## GeO2 (Cc), (010) surface, 4.5 Å film
HSE results
ionization energy: 9.56 eV

## tetragonal scheelite BVO (101), t_film = 4.7 Å
r²SCAN+D3(BJ)-ATM results
ionization energy: 6.89 eV

## ULa2O6 (P-3m1), (11-20) surface, 5.9 Å film
r²SCAN results
ionization energy: 5.61 eV

## CaZn2Bi2 intermetallic (P-3m1, trigonal), (10-11) surface plane, t_film = 10.4 Å
DFT-LDA results
ionization energy: 4.12 eV